Simulation summary

| compound | space group | system | method | remark | formation energy [eV] |
|---|---|---|---|---|---|
| monoclinic Cu4Sc3Si4 | C2/m, #12 | neutral missing silicon atom (v_{Si}) (3-fold site), supercell size: 33 atoms, reference: pure elements | DFT (r2SCAN) | - | 2.96 |
| tetragonal AlGa2InSb4 | I-42m, #121 | neutral hydrogen at an interstitial site (H_{i}), supercell size: 32 atoms, reference: pure elements | MACE-MPA-0 (machine-learned potential) | - | 0.90 |
| BaNpP2O8 | C2/c | neutral O vacancy (site 4 of 4), 48-atom cell, from the pure elements | hybrid DFT (HSE06) | doubtful: it includes the strain energy of another functional's geometry | 4.82 |
| AlB2-type BaGa2 | P6/mmm | neutral H interstitial, 24-atom cell, Ba-rich | DFT (LDA) | - | -0.53 |